Simulation summary

Task: estimate the r2SCAN result for PdGeO3 in R-3 (spin polarisation off).
Answer: formation energy per atom -1.2 eV per atom

Q: What does r2SCAN give for CaAl5P3 in P21/m?
A: The formation energy per atom is -0.6 eV per atom.

Q: What does r2SCAN+rVV10 give for FeGeTe3 in Cc?
A: The net magnetic moment μ is 0.0 μ_B/atom.

Task: estimate the r2SCAN result for TiPt in P21/m.
Answer: crystallographic density Dx 13.00 g/cm^3, E_coh per atom 6.19 eV per atom and density of states at the Fermi level 0.624 per eV per atom